Calculated properties

According to r²SCAN, Ga5P2AsSb2 (I-4m2) (-2% biaxial strain in the (001) plane) has a hole conductivity effective mass (directional harmonic mean) of 0.136 m_0, an energy relative to the unstrained structure of 7.512 meV atom⁻¹ and a mean in-plane stress (negative in compression) of -2.516 GPa.

According to r²SCAN, Cs4HClBr2 (P2/m) (remark: doubtful) has a hole conductivity effective mass (directional harmonic mean) of 3.984 m_0.

At the GGA-PBEsol level, YAlCO (R-3m, #166) shows a hole conductivity effective mass (directional harmonic mean) of 0.403 m_0, an isotropic shear modulus μ (Hill approximation) of 108.7 GPa, a Young's modulus (Voigt–Reuss–Hill average) of 266.6 GPa, an elastic stiffness coefficient c11 of 311.6 GPa and an elastic stiffness coefficient c12 of 76.65 GPa.

According to revTPSS, silicon pyrophosphate (P63/m, #176) ((0001) in-plane biaxial strain of +1%) has a hole conductivity effective mass (directional harmonic mean) of 1.841 m_0, an energy relative to the unstrained structure of 0.577 meV atom⁻¹ and a mean in-plane stress (negative in compression) of 1.395 GPa.

At the GGA-PBEsol level, NaLi2Rh3S6 (R-3, #148) (+0.8% uniaxial strain parallel to [0001]) shows a hole conductivity effective mass (directional harmonic mean) of 1.259 m_0, an energy relative to the unstrained structure of 0.238 meV atom⁻¹ and a σ (uniaxial, tension positive) of 0.588 GPa.

At the LDA level, Mg4Zn2S3Te3 (P3m1, #156) shows a hole conductivity effective mass (directional harmonic mean) of 0.374 m_0.

At the LDA level, Ge4Se3Te (Pm) shows a hole conductivity effective mass (directional harmonic mean) of 0.369 m_0.

According to rev-vdW-DF2, montroydite (mercuric oxide) (Pnma, #62) (+1.5% uniaxial strain parallel to [100]) (remark: doubtful) has a hole conductivity effective mass (directional harmonic mean) of 1.262 m_0.

At the r²SCAN level, SrPb5Te6 (C2/m, #12) (remark: doubtful) shows a hole conductivity effective mass (directional harmonic mean) of 0.224 m_0.

At the r²SCAN level, sodium lanthanum titanate (P4/mmm, #123) ((100) in-plane biaxial strain of -1%) (remark: doubtful) shows a hole conductivity effective mass (directional harmonic mean) of 1.222 m_0.

According to r²SCAN, CuAg3Zn2Si2S8 (P1) (-2% uniaxial strain along [010]) has a hole conductivity effective mass (directional harmonic mean) of 0.867 m_0, an energy relative to the unstrained structure of 1.678 meV atom⁻¹ and a σ (uniaxial, tension positive) of -1.286 GPa.

According to rVV10, As2O3 (R3m) (-1% uniaxial strain along [1-100]) (remark: doubtful: it relaxed to a cell whose proportions differ from the given one's by over 8%) has a hole conductivity effective mass (directional harmonic mean) of 1.140 m_0, an energy relative to the unstrained structure of 0.619 meV atom⁻¹ and a σ (uniaxial, tension positive) of -1.096 GPa.

At the GLLB-SC level, carbon diselenide (R-3m, #166) shows a hole conductivity effective mass (directional harmonic mean) of 1.110 m_0.

At the GGA-PBEsol level, zirconium germanate (P4/nbm, #125) ((001) in-plane biaxial strain of -1%) (remark: doubtful) shows a hole conductivity effective mass (directional harmonic mean) of 4.531 m_0.

At the GGA-PBEsol level, Cd2Mg3S3Se2 (Imm2, #44) shows a hole conductivity effective mass (directional harmonic mean) of 0.465 m_0.

At the mBEEF level, BeCN2 (I-42d, #122) ((001) in-plane biaxial strain of +1.5%) shows a hole conductivity effective mass (directional harmonic mean) of 1.921 m_0, an energy relative to the unstrained structure of 0.940 meV atom⁻¹ and a mean in-plane stress (negative in compression) of 1.758 GPa.